{"compound": "2×1-reconstructed Ge(001), otherwise Cl-terminated", "system": "reaction SiH3CH3(g) → SiH3* + CH3* (dissociative adsorption) at the two atoms of one dimer (bare Ge and bare Ge), cell cross-section 2.56 nm² parallel to the surface", "method": "transition-state theory on HSE06-D3(BJ)//r2SCAN+rVV10 with a ωB97M-V cluster correction", "remark": "r2SCAN+rVV10 missed its lab check on barriers; a higher saddle may lie on the way", "log10(rate/s⁻¹) per free site from the gas at 1 Torr, 300 °C": -6.2, "log10(rate/s⁻¹) per free site from the gas at 1 Torr, 400 °C": -5.1, "log10(rate/s⁻¹) per free site from the gas at 1 Torr, 500 °C": -4.3, "log₁₀ of the first-order rate constant for reaction from the adsorbed state, in s⁻¹, at 300 °C": -3.5, "log₁₀ of the first-order rate constant for reaction from the adsorbed state, in s⁻¹, at 400 °C": -1.2, "log₁₀ of the first-order rate constant for reaction from the adsorbed state, in s⁻¹, at 500 °C": 0.5}